| compound | space group | case | theory | result |
|---|---|---|---|---|
| PbGe3Si | #44 | uniaxial strain ∥ [010]: -1.5% | r2SCAN+SOC | density of states within about 0.2 eV of the Fermi level 0.068 states/eV per atom |
| V5Ni | #10 | - | hybrid DFT (HSE06) | density of states within about 0.2 eV of the Fermi level 0.805 states/eV per atom |
| PbSi3CGe3 | #38 | (010) in-plane biaxial strain of +2.25%, no out-of-plane cell relaxation | DFT-LDA | density of states within about 0.2 eV of the Fermi level 0.281 states/eV per atom; energy relative to the unstrained cell 8.373 meV/atom; mean in-plane stress, positive in tension 3.081 GPa |
| VCo3Zn2 | #123 | - | DFT-LDA | density of states within about 0.2 eV of the Fermi level 0.649 states/eV per atom |
| Pt3InSb | #187 | same cell size and shape as Ni3InSb | hybrid DFT (HSE06) | density of states within about 0.2 eV of the Fermi level 0.249 states/eV per atom |
| Sb2Al3P5 | #119 | at a pressure of 3 GPa | OFR2 | density of states within about 0.2 eV of the Fermi level 0.144 states/eV per atom |
| Ta2Pd | #129 | [001], [100] shear strain component = +2.25% | rev-vdW-DF2 | density of states within about 0.2 eV of the Fermi level 0.811 states/eV per atom |
| ZrGe | #225 | - | MS2 | density of states within about 0.2 eV of the Fermi level 0.240 states/eV per atom; mean Fermi velocity 4.720 10⁵ m/s |